Simulation summary

## La2NiAu (space group Pmn21)
DFT-r2SCAN results
plasma frequency ωp: 3.23 eV
root mean square (RMS) electron velocity on the Fermi surface: 3.41 ×10⁵ m/s
bulk resistivity × electron mean free path: 17.7 ×10⁻¹⁶ Ω m²
min. plasma freq.: 2.84 eV
maximum plasma frequency: 3.64 eV
product of bulk resistivity and mean free path (ρ0λ) along the optimal axis: 14.3 ×10⁻¹⁶ Ω m²

## PtTi2V (space group P42/mmc)
DFT-r2SCAN results
modulus of rigidity (G): 85.7 GPa
tensile modulus: 219 GPa
negative ratio of transverse to axial strain: 0.28
density ρ: 9.40 g/cm^3
bulk modulus −V(∂P/∂V): 163 GPa
universal elastic anisotropy (AU): 0.13